DFT (PBEsol) gives RbAg3Se2 [P-3m1] an electron effective mass of 0.34 m₀.
r2SCAN meta-GGA predicts that La2NiPtO6 [P21/c] (remark: doubtful) has an electron effective mass of 1.43 m₀.